{"formula": "HfZr5Zn6", "sg": "Cmmm", "xc": "DFT-r2SCAN", "first-neighbor distance r(Hf–Zn) [Å]": 2.84, "first-neighbor distance r(Zr–Zn) [Å]": 2.86}